- gaseous Ru(NH2)(hfac)(CO)2⁺, doublet, cation of: amidodicarbonyl(hexafluoroacetylacetonato)ruthenium: ωB97X-D3(BJ) ∠O–Ru–O 89 degrees